First-principles data

Crystal, Case, Method, Remark, Activation energy relative to the separately adsorbed reactants [eV]
Ni(CH2CHCH2)2* + O* -> Ni(CH2CHCH2)(CH2CHCH)* + OH* on Ni (111), -, r²SCAN+rVV10//rev-vdW-DF2, the same calculation in rev-vdW-DF2 missed its lab check, 0.90
reaction Ru(tmm)* + O* → Ru* + CH2C(CH2)CH2O* on Ru(0001), tmm: trimethylenemethane, r²SCAN+rVV10//rev-vdW-DF2, "the same calculation in rev-vdW-DF2 missed its lab check; the saddle is only one stage's, and another may be higher; a much lower path may exist; DFT didn't follow the whole path", 2.40
surface reaction MoF5(ads) + SiH3(ads) → MoF4(ads) + SiH3F(ads) on Mo(110), -, RPBE//rev-vdW-DF2, "the path may rise further; only an estimate, as no saddle converged", 0.71
the reaction Ti(NH)Cl2* + H* → Ti(NH)Cl* + HCl* on N/Ti-terminated TiN(100), -, RPBE//rev-vdW-DF2, "the path may rise further; a much lower path may exist; only an estimate, as no saddle converged; a reactant or product has no intact minimum", 2.70
the reaction SiH4* + Cl* → SiH3* + HCl* on Mo/Si-terminated tetragonal MoSi2(110), -, rev-vdW-DF2, this method missed its lab check; the top lies below the separated reactants or products, 1.13
C6H6* + O* → cyclo[CCHCHCHCHCH]* + OH* on the Ir(211) surface, -, rev-vdW-DF2, this method missed its lab check, 1.74
the reaction Ti(CH3)2Cl2* + H* → Ti(CH3)Cl2* + CH4* on Al-terminated Al3Ti(110), -, rev-vdW-DF2, this method missed its lab check, 0.97
elementary step TiCl4* + AlCl3* → AlCl4* + TiCl3* on the Al-terminated (110) surface of γ-TiAl, -, optB88-vdW//rev-vdW-DF2, "the same calculation in rev-vdW-DF2 missed its lab check; close to its periodic image, so may depend on the cell's size", 0.95